Ti2Pt3Zn2 in R-3m, (0001) surface, 6.6 Å film
functional: r2SCAN+SOC
DOS within ~0.2 eV of E_F: 0.527 states/eV per atom

monoclinic Co2AgCu2Al5 in Cm, no. 8, (010) face, 8.0 Å film
functional: optB88-vdW
DOS within ~0.2 eV of E_F: 0.482 states/eV per atom

BaAuSn, (100) film, about 10 Å thick (on the ordered crystal's own axes)
functional: DFT (r2SCAN)
DOS within ~0.2 eV of E_F: 0.355 states/eV per atom

Fe2Co2Ge, (0001) surface slab, about 12 Å thick (on the ordered crystal's own axes), with Ni for the outermost Fe
functional: DFT-PBEsol
DOS within ~0.2 eV of E_F: 0.929 states/eV per atom
near-E_F spin polarization: -36.72 %
largest atomic spin magnetic moment: 2.425 μB

tetragonal HfNb2Si2 in P4/mbm, no. 127, (100) face, 3.4 Å film
functional: r2SCAN+SOC
DOS within ~0.2 eV of E_F: 1.422 states/eV per atom

monoclinic AuAsTe in C2/m, no. 12
functional: DFT (LDA)
DOS within ~0.2 eV of E_F: 0.306 states/eV per atom

Fe8N, (101) film, about 8 Å thick, with Mn for the outermost Fe
functional: DFT (r2SCAN)
DOS within ~0.2 eV of E_F: 0.707 states/eV per atom
near-E_F spin polarization: -44.17 %
largest atomic spin magnetic moment: 3.380 μB

monoclinic VNi5 in C2/m, no. 12
functional: DFT (LDA)
DOS within ~0.2 eV of E_F: 1.037 states/eV per atom

tetragonal Bi2CuO4 in I4/mmm, no. 139
functional: r2SCAN+SOC
DOS within ~0.2 eV of E_F: 0.125 states/eV per atom

Mg6Ir2Ag in P-3m1, (0001) surface, 8.5 Å film
functional: DFT (r2SCAN)
DOS within ~0.2 eV of E_F: 0.309 states/eV per atom

tetragonal LaNi2GeSb in P4/nmm, no. 129, (110) face, 4.3 Å film
functional: hybrid DFT (HSE06)
DOS within ~0.2 eV of E_F: 0.416 states/eV per atom

monoclinic Ti6C3N2 in C2/m, no. 12, (110) face, 4.3 Å film
functional: DFT (r2SCAN)
DOS within ~0.2 eV of E_F: 0.604 states/eV per atom

orthorhombic WMo2Si6 in Fmmm, no. 69, (001) face, 13.6 Å film
functional: rev-vdW-DF2
DOS within ~0.2 eV of E_F: 0.359 states/eV per atom

FeIr2Ni8 in C2/m, (110) surface, 10.3 Å film
functional: DFT (r2SCAN)
DOS within ~0.2 eV of E_F: 0.950 states/eV per atom
near-E_F spin polarization: -52.99 %
largest atomic spin magnetic moment: 3.264 μB

AlB2 in P6/mmm, (11-20) surface, 4.5 Å film
functional: hybrid DFT (HSE06)
DOS within ~0.2 eV of E_F: 0.202 states/eV per atom

rhombohedral Mg5Bi in R32, no. 155
functional: DFT-PBEsol
DOS within ~0.2 eV of E_F: 0.478 states/eV per atom

monoclinic TaNb10 in C2/m, no. 12, (100) face, 16.2 Å film
functional: DFT-PBEsol
DOS within ~0.2 eV of E_F: 1.318 states/eV per atom

Ru2CoNi2Al3 in R3m, (11-20) surface, 4.1 Å film
functional: DFT (r2SCAN)
DOS within ~0.2 eV of E_F: 0.557 states/eV per atom
near-E_F spin polarization: -21.39 %
largest atomic spin magnetic moment: 2.138 μB

tetragonal Ti5In2Sb in I4/mmm, no. 139, (100) face, 6.2 Å film
functional: hybrid DFT (HSE06)
DOS within ~0.2 eV of E_F: 0.758 states/eV per atom

tetragonal Ti2VSn in P4/mmm, no. 123, (110) face, 4.7 Å film
functional: hybrid DFT (HSE06)
DOS within ~0.2 eV of E_F: 0.319 states/eV per atom
near-E_F spin polarization: 6.79 %
largest atomic spin magnetic moment: 2.295 μB

GdSi, (010) surface slab, about 8 Å thick, with Ti for the outermost Gd
functional: DFT (r2SCAN)
DOS within ~0.2 eV of E_F: 0.457 states/eV per atom
near-E_F spin polarization: 41.52 %
largest atomic spin magnetic moment: 7.278 μB

tetragonal Sc3Rh2Ag in P4/mmm, no. 123
functional: DFT-PBEsol
remark: doubtful
DOS within ~0.2 eV of E_F: 0.529 states/eV per atom

rhombohedral MoPd2 in R-3m, no. 166, (11-20) face, 11.0 Å film
functional: DFT-PBEsol
DOS within ~0.2 eV of E_F: 0.955 states/eV per atom

Ta5W4Pd in P4/mmm, (110) surface, 9.1 Å film
functional: hybrid DFT (HSE06)
DOS within ~0.2 eV of E_F: 0.551 states/eV per atom

monoclinic wolframite-type CuWO4, (010) face, 5.5 Å film
functional: DFT-PBEsol
remark: not the ground state
DOS within ~0.2 eV of E_F: 0.238 states/eV per atom
near-E_F spin polarization: -32.36 %
largest atomic spin magnetic moment: 0.562 μB

Ti3Ni in Cmcm
functional: HSE12s
DOS within ~0.2 eV of E_F: 0.558 states/eV per atom

SrIr4Ga2Ge4, (001) surface slab, about 9 Å thick (on the ordered crystal's own axes), with Sn for the outermost Ge
functional: DFT (r2SCAN)
remark: doubtful
DOS within ~0.2 eV of E_F: 0.313 states/eV per atom

hexagonal Nb6FeAs2 in P-62m, no. 189, (10-10) face, 18.3 Å film
functional: r2SCAN+rVV10
DOS within ~0.2 eV of E_F: 0.703 states/eV per atom

trigonal Ca2MgIn6 in P-3m1, no. 164, (10-10) face, 11.1 Å film
functional: r2SCAN+SOC
remark: doubtful
DOS within ~0.2 eV of E_F: 0.365 states/eV per atom

tetragonal Ti2CuH2 in I4/mmm, no. 139, (100) face, 7.8 Å film
functional: DFT (r2SCAN)
DOS within ~0.2 eV of E_F: 0.614 states/eV per atom

YZrGe, (100) surface slab, about 8 Å thick (on the ordered crystal's own axes)
functional: HISS
DOS within ~0.2 eV of E_F: 0.734 states/eV per atom

rhombohedral Sc2InS in R-3m, no. 166
functional: DFT-PBEsol
DOS within ~0.2 eV of E_F: 0.481 states/eV per atom
Fermi velocity averaged over the Fermi surface: 4.254 10⁵ m/s
Voigt–Reuss–Hill shear modulus: 46.52 GPa
aggregate Young's modulus Y (VRH): 117.5 GPa
elastic modulus C11: 142.8 GPa
elastic modulus C12: 35.55 GPa